HISS gives oxygen vacancy (V_O) in a-InGaZnO4 (168-atom supercell, sample 5, EF at the CBM, referenced to ½O2) (remark: a learned potential made the glass; not checked against measurements) a min. E_f over sites (charge state 0) of 3.32 eV.

DD-PBE0 predicts that H interstitial in an amorphous In-Zn mixed oxide (In:Zn = 1:1 by moles of metal) (162-atom supercell, sample 4, EF at the CBM, referenced to ½H2) (remark: a learned potential made the glass; not checked against measurements) has a ΔEf(q = -1) at the lowest-energy site, with q = -1 limited to the hydride of 0.57 eV.

hybrid DFT (HSE06) gives H interstitial in an amorphous In-Zn mixed oxide (In:Zn = 5:1 by moles of metal) (174-atom supercell, sample 1, EF at the CBM, referenced to ½H2) (remark: a learned potential made the glass; not checked against measurements) a min. E_f over sites (charge state +1) of -1.51 eV and a ΔEf(q = -1) at the lowest-energy site, with q = -1 limited to the hydride of 0.91 eV.

DFT (r2SCAN) predicts that interstitial hydrogen in amorphous In2O3 (180-atom supercell, sample 2, EF at the CBM, referenced to ½H2) (remark: a learned potential made the glass; not checked against measurements) has a min. E_f over sites (charge state +1) of -1.94 eV and a ΔEf(q = -1) at the lowest-energy site, with q = -1 limited to the hydride of 1.17 eV.

hybrid DFT (HSE06) predicts that H interstitial in an amorphous Ga-Zn mixed oxide (Ga:Zn = 5:1 by moles of metal) (174-atom supercell, sample 3, EF at the CBM, referenced to ½H2) (remark: a learned potential made the glass; not checked against measurements; includes a lasting rearrangement of the glass) has an E_form at the most stable site (OH beside 2 trapped e⁻, q = -1) of 0.20 eV.

DD-PBE0 predicts that H interstitial in an amorphous In-Zn mixed oxide (In:Zn = 2:1 by moles of metal) (168-atom supercell, sample 4, EF at the CBM, referenced to ½H2) (remark: a learned potential made the glass; not checked against measurements) has a min. E_f over sites (charge state +1) of -1.37 eV, a ΔEf(q = -1) at the lowest-energy site, with q = -1 limited to the hydride of 0.38 eV and an E_form at the most stable site (OH beside 2 trapped e⁻, q = -1) of -0.06 eV.

DFT (r2SCAN) predicts that V_O defect in amorphous In-Ga oxide, In/Ga = 2/1 (180-atom supercell, sample 8, EF at the CBM, referenced to ½O2) (remark: a learned potential made the glass; not checked against measurements; the neutral vacancy may ionise in a larger cell) has a min. E_f over sites (charge state 0) of 2.42 eV.

DD-PBE0 gives V_O in a-In-Ga-Zn-O (In:Ga:Zn = 2:1:1) (mean over samples, EF = E_CBM, vs. ½O2) (remark: a learned potential made the glass; not checked against measurements) a min. E_f over sites (charge state +2) of 2.55 eV and a min. E_f over sites (charge state 0) of 2.37 eV.

HSE06 (relaxed in HSE06) gives H interstitial in an amorphous In-Ga mixed oxide (In:Ga = 1:5 by moles of metal) (180-atom supercell, sample 5, EF at the CBM, referenced to ½H2) (remark: a learned potential made the glass; not checked against measurements) a min. E_f over sites (charge state +1) of -0.48 eV and a ΔEf(q = -1) at the lowest-energy site, with q = -1 limited to the hydride of 0.33 eV.